initially bare Cu(111), then modified (added H: 13.7 per nm²), recoil ejection of Cu from the surface, kick along the outward normal to the Cu atom, which has 9 Cu-Cu and 3 Cu-H bonds to the surface and lies 0.79 Å below the highest atom, 0.66 nm² cell at 0 K, one trajectory after a recoil of 5.653 eV / r2SCAN molecular dynamics / magnetic moment within the Cu's atomic spheres (at 13.95 fs): 0.00 μB / magnetic moment within the Cu's atomic spheres (at 24.95 fs): 0.00 μB / magnetic moment within the Cu's atomic spheres (at 40.35 fs): 0.00 μB / magnetic moment within the Cu's atomic spheres (at 55.75 fs): 0.00 μB / magnetic moment within the Cu's atomic spheres (at 73.35 fs): 0.00 μB / magnetic moment within the Cu's atomic spheres (at 97.55 fs): 0.00 μB